| crystal | system | method | remark | result |
|---|---|---|---|---|
| boundary in a bicrystal of WC-type TaN twinned on (50-51) | - | PBEsol + Landauer transport | the same calculation in r2SCAN missed its lab check on pure metals' clean boundaries; a lower structure may exist; sensitive to the cell, as the crystal has few channels | ASR (area-specific resistance) 80.7 fΩ m²; mean electron reflectance 78.4 %; specific Landauer conductance (per unit area) 0.009720 ×10¹⁵ S/m² |
| Al-terminated θ-CuAl2(110) / 7 atomic planes of N-terminated rock-salt TaN(111) / Al-terminated θ-CuAl2(110) junction | stack listed bottom to top, 3:7:3 surface unit cells, maximum strain 2.1%, twist between close-packed rows of successive crystals 17° then 17° | PBEsol + Landauer transport | the same calculation in r2SCAN missed its lab check on sharp joins of pure metals; an idealized interface; a form of nearly equal energy has another resistance; a layer is distorted or partly rebuilt; this functional has a lower form; may not be converged | ASR (area-specific resistance) 12.4 fΩ m²; specific Landauer conductance (per unit area) 0.07436 ×10¹⁵ S/m² |